First-principles data

According to r²SCAN+rVV10, Cs5TaS4Br2 (Amm2) has an occupied Br 4p band centre relative to the VBM of -1.42 eV.